DFT results

According to vdW-DF3-opt2, Zr₄AsP in Imma (remark: doubtful: it includes the strain energy of another functional's geometry) has an alloy formation enthalpy from the P4/nmm parent compounds Zr₂As and Zr₂P of 5.803 meV per atom.